Calculations on a neutral tellurium-site vacancy in Mg2Cd4S5Te (No. 156) (48-atom cell) with GGA-PBE yield a mean outward NN displacement Δr around the defect of -0.247 Å and a maximum displacement of a host atom from its unrelaxed position of 0.488 Å.
Calculations on a neutral Pt-on-Pd antisite in Pt2Pd (P-3m1) (27-atom cell) with GGA-PBE yield a mean outward NN displacement Δr around the defect of 0.001 Å and a maximum displacement of a host atom from its unrelaxed position of 0.007 Å.
With r²SCAN, we obtain for a neutral nitrogen-site vacancy in WHfCN (No. 156) (36-atom cell) a mean outward NN displacement Δr around the defect of 0.028 Å and a maximum displacement of a host atom from its unrelaxed position of 0.035 Å.
Calculations on a neutral Zr vacancy in Hf3ZrN4 (Pm-3m) (32-atom cell) with GGA-PBE yield a mean outward NN displacement Δr around the defect of 0.035 Å and a maximum displacement of a host atom from its unrelaxed position of 0.054 Å.
Calculations on a neutral tantalum-site vacancy in ferroelectric TaLiO3 (No. 161) (40-atom cell) with GGA-PBEsol yield a mean outward NN displacement Δr around the defect of 0.264 Å and a maximum displacement of a host atom from its unrelaxed position of 0.708 Å.
Calculations on a neutral copper-on-antimony antisite (4-fold site) in Cu2SrSb2 (No. 129) (30-atom cell) with GGA-PBEsol yield a mean outward NN displacement Δr around the defect of -0.048 Å and a maximum displacement of a host atom from its unrelaxed position of 0.252 Å.
With GGA-PBEsol, we obtain for a neutral Ga-on-Sc antisite (site 1 of 2) in Sc2InGaO6 (R3) (40-atom cell) a mean outward NN displacement Δr around the defect of -0.069 Å and a maximum displacement of a host atom from its unrelaxed position of 0.089 Å.
With GGA-PBE, we obtain for a neutral Nb vacancy in B-Nb2O5 (C2/c) (28-atom cell) a mean outward NN displacement Δr around the defect of 0.148 Å and a maximum displacement of a host atom from its unrelaxed position of 0.515 Å.
Calculations on a neutral zinc-site vacancy in B3 ZnO (32-atom cell) with GGA-PBEsol yield a mean outward NN displacement Δr around the defect of 0.169 Å and a maximum displacement of a host atom from its unrelaxed position of 0.169 Å.
With GGA-PBE, we obtain for a neutral zinc-site vacancy (site 2 of 3) in Zn2MgTe3 (No. 25) (24-atom cell) a mean outward NN displacement Δr around the defect of -0.139 Å and a maximum displacement of a host atom from its unrelaxed position of 0.239 Å.
Calculations on a neutral tin-site vacancy in Sn3HfC4 (No. 215) (32-atom cell) with GGA-PBE yield a mean outward NN displacement Δr around the defect of 0.240 Å and a maximum displacement of a host atom from its unrelaxed position of 0.245 Å.
Calculations on a neutral tantalum-site vacancy (site 2 of 3) in Ta3ZrC4 (No. 11) (32-atom cell) with GGA-PBE yield a mean outward NN displacement Δr around the defect of 0.072 Å and a maximum displacement of a host atom from its unrelaxed position of 0.112 Å.